Calculated properties

According to PET-OMat-S (machine-learned potential), Hg5S3SeTe in R3m has a G_VRH of 13.61 GPa, a Young's modulus E in the Hill approximation of 36.81 GPa, a C11 of 58.57 GPa, a C12 of 33.29 GPa, a C13 of 29.39 GPa and a C33 of 74.52 GPa.
At the PBEsol level, In3AlBi4 in P-43m shows a G_VRH of 14.72 GPa, a Young's modulus E in the Hill approximation of 39.02 GPa, a C11 of 50.72 GPa, a C12 of 30.60 GPa, a C44 of 18.99 GPa and a Poisson's ratio (Voigt–Reuss–Hill average) of 0.326.